aqueous [La(C2H3O2)2(H2O)5]⁺, distorted capped square antiprismatic, singlet, ligand bound by 4 carboxyl O; ligand, in any protonation state: acetate
functional: B3LYP-D4/C-PCM with no outer waters
shortest La–O bond distance to the ligand's carboxyl O: 2.629 angstrom
maximum La–O(carboxyl) bond distance: 2.639 angstrom
shortest lanthanum–water bond length: 2.641 angstrom
d_max(La–OH2): 2.655 angstrom